{"compound": "CuAu-ordered Ga2PAs", "space_group": "P-4m2, tetragonal", "method": "DFT (LDA)", "volume [Å3/atom]": 21.1}
{"compound": "MoSeTe", "space_group": "P-6m2", "system": "-2% biaxial strain in the (0001) plane", "method": "rev-vdW-DF2", "volume [Å3/atom]": 22.1}